DFT results

Task: estimate the DFT (r2SCAN) result for AcZnSnH (space group P3m1).
Answer: in-plane electron effective mass m*ab 0.41 m₀ and conduction-band effective mass along c 0.50 m₀

Task: estimate the r²SCAN+rVV10 result for C6H4O2NBr (space group P-1).
Answer: calculated band gap 2.52 eV

Task: estimate the DFT (r2SCAN) result for Sc3NiAl3Sn2 (space group P-62m).
Answer: K0 89 GPa

Task: estimate the DFT (r2SCAN) result for Ti4Ru (space group R-3m).
Answer: reflectance at 450 nm 56 %, reflectance at 550 nm 56 %, reflectance at 633 nm 56 % and reflectance at 650 nm 56 %

Task: estimate the r²SCAN+rVV10 result for C10H8F3NO3S (space group P21).
Answer: average electron effective mass 4.80 m₀

Q: What does DFT (r2SCAN) give for TiCoRuSn (space group F-43m)?
A: The dip position in the reflection spectrum is 670 nm and the reflectance R(λ_dip) is 42 %.

Q: What does DFT (r2SCAN) give for L12 La3In?
A: The L* is 85, the a* value is -2, the b* coordinate in CIELAB colour space is 3 and the chroma in the CIE L*a*b* colour space is 3.

Task: estimate the DFT (r2SCAN) result for La2RuCu3Sn4 (space group P-4m2).
Answer: worst-axis ρ0λ 36.8 ×10⁻¹⁶ Ω m²

Task: estimate the r²SCAN+rVV10 result for C14H26N2O10 (space group P1).
Answer: elastic tensor component C45 -2.3 GPa, elastic tensor component C46 2.4 GPa and elastic tensor component C56 1.9 GPa

Q: What does DFT (r2SCAN) give for Li3TbEr2Se6 (space group C2/m)?
A: The average volume per atom is 22.9 Å³/atom.

Q: What does DFT (r2SCAN) give for LaPdCuAl2 (space group P4/nmm)?
A: The L* is 79, the a* value is 0.00, the b* coordinate in CIELAB colour space is 3 and the chroma in the CIE L*a*b* colour space is 3.

Task: estimate the DFT (r2SCAN) result for Sc3Pt2Au (space group P4/mmm).
Answer: DOS at the Fermi level 0.57 per eV per atom